CaZn2S2Se (P3m1) by PET-OMat-S+D3(BJ) (machine-learned potential) -> cell volume per atom 23.8 Å³ per atom